Simulation summary

When BiIn$_{2}$Sb (P$\bar{4}$m2) is calculated with HSE06, the energy of formation is -0.1 eV per atom.